DFT results

HSE run on monoclinic HfO2, lanthanum–hydrogen complex (La_Hf–H_i), charge -1, spin 1/2, about C1 symmetry, nucleus: Hf with 7 O at 2.05 to 2.26 Å, 3.46 Å from the atom with the most spin (remark: hardly checked against measurements for such a metal; this charge is never the stable one; the orbital term is left out, and may be large; the isotropic part lacks core polarization) finished: ¹⁷⁷Hf A-tensor eigenvalue of smallest magnitude = 11.5 MHz, intermediate-magnitude principal value of the ¹⁷⁷Hf hyperfine tensor = 12.6 MHz, largest-magnitude principal value of the ¹⁷⁷Hf hyperfine tensor = 13.0 MHz